Computed values

cubic TaAg₃Te₄ (P4̄3m, no. 215) by r2SCAN+rVV10 -> incompressibility 22 GPa
rhombohedral GaInMgO₄ (R3m, no. 160) by r2SCANh -> total (electronic + ionic) dielectric constant 9.1
chalcopyrite MgSiP₂ (I4̄2d, no. 122) by r2SCAN+rVV10 for the defects, against the other code's G0W0 band edges -> p-type doping limit above the G0W0 VBM 0.72 eV, n-type Fermi-level limit below the G₀W₀ conduction band edge -0.54 eV
tetragonal Cu₂SrBaO₄ (P4/mmm, no. 123), start: r²SCAN+U by spin-polarised G0W0 from r2SCAN+U -> energy of the lowest unoccupied d state above the CBM (G0W0 from r2SCAN+U) 0.47 eV